Calculated properties

At the r2SCAN+rVV10 level, Sn4SbTe2Se (P2/m) shows a tin 5s density of states at the Fermi energy per eV per tin atom of 0.18, a tin 5p density of states at the Fermi energy per eV per tin atom of 0.21, an antimony 5s density of states at the Fermi energy per eV per antimony atom of 0.028, an antimony 5p density of states at the Fermi energy per eV per antimony atom of 0.64, a tellurium 5s density of states at the Fermi energy per eV per tellurium atom of 0.022 and a tellurium 5p density of states at the Fermi energy per eV per tellurium atom of 0.39.